Computed values

When gaseous W(PF3) (name: (trifluorophosphine)tungsten) is calculated with G0W0@ωB97X-D3(BJ)//ωB97X-D3(BJ) (remark: not checked against measurements; a ground state's spin is unsure), the binding energy of occupied level 1 (counted from the highest, with levels of like energy grouped) is 6.6 eV, the binding energy of occupied level 2 (counted from the highest, with levels of like energy grouped) is 7.6 eV, the binding energy of occupied level 3 (counted from the highest, with levels of like energy grouped) is 7.7 eV, the binding energy of occupied level 4 (counted from the highest, with levels of like energy grouped) is 7.9 eV, the binding energy of occupied level 5 (counted from the highest, with levels of like energy grouped) is 8.4 eV and the binding energy of occupied level 6 (counted from the highest, with levels of like energy grouped) is 8.6 eV. We ran G0W0@ωB97X-D3(BJ)//ωB97X-D3(BJ) on gaseous TaF2(NH2) (name: amidodifluorotantalum) (remark: not checked against measurements) and found that its binding energy of occupied level 1 (counted from the highest, with levels of like energy grouped) is 6.9 eV, its binding energy of occupied level 2 (counted from the highest, with levels of like energy grouped) is 11.3 eV, its binding energy of occupied level 3 (counted from the highest, with levels of like energy grouped) is 14.6 eV, its binding energy of occupied level 4 (counted from the highest, with levels of like energy grouped) is 15.4 eV, its binding energy of occupied level 5 (counted from the highest, with levels of like energy grouped) is 15.7 eV and its binding energy of occupied level 6 (counted from the highest, with levels of like energy grouped) is 16.0 eV.